H interstitial near the amorphous HfO2/amorphous Al2O3 interface, depth of 1.4 Å in amorphous Al2O3 from interface 2, 1 O neighbor(s) in charge state +1, 2 Hf neighbor(s) in charge state -1 | HSE06 (remark: one site in one model; a metastable level; the H stays a proton, with its electrons on the stack's own atoms; this method missed its lab check; includes rebonding) | vertical level above valence band of amorphous HfO2 (charge 0 to +1) 3.15 eV | relaxation energy after the vertical transition (charge 0 to +1) 1.44 eV | mass-weighted displacement ΔQ between the charge states (+1/0) 11.7 amu^½ Å